Computed values

- Au1 Pd8 Y3 (Cm, no. 8): HSE06 (remark: doubtful: this method may have relaxed the cell to another structure than the given one) density of states within about 0.4 eV of the Fermi level 0.286 states/eV per atom
- O1 Se1 Zn2(110) surface (I-42d, no. 122), film 7.2 angstroms in thickness: PBEsol ionization energy 5.73 eV
- N2 Te1 U2 (I4/mmm, no. 139), substitutional O on the N site, 1 of 10 replaced: LDA (remark: doubtful: it includes the strain energy of another functional's geometry) substitution energy -2.28 eV
- Ba1 Ga4 Ir2 Pd1(11-20) surface (R-3m, no. 166), film 4.3 angstroms in thickness: PBEsol work function 3.59 eV
- Ga3 Pd1 Rh2 Sc3(10-10) surface (P-62m, no. 189), film 12.4 angstroms in thickness: vdW-DF2 (remark: doubtful) density of states within about 0.2 eV of the Fermi level 0.744 states/eV per atom
- B1 N3 Zn3 (P4/mmm, no. 123): PBEsol density of states within about 0.4 eV of the Fermi level 0.064 states/eV per atom
- wurtz-stannite Ag2CdSnS4: r²SCAN volume 24.6 Å³ per atom
- Ga2 In1 Te3 (C2/m, no. 12): OFR2 electron effective mass 0.25 electron masses